formula & space group & functional & remark & formation energy [eV/atom] \\
\hline
RbHgTlCl$_{6}$ & P312, trigonal & r2SCAN & doubtful: it includes the strain energy of another functional's geometry & -1.1 \\
Cs4MgAs2 & R-3m & HSE06 & - & -0.5 \\
La$_{3}$IrNi$_{2}$Sn$_{3}$ & P-62m, hexagonal & BEEF-vdW & doubtful: it includes the strain energy of another functional's geometry & -0.7 \\
InSnAu$_{4}$Sb$_{2}$Bi$_{4}$ & Pm, monoclinic & PBEsol & - & -0.1 \\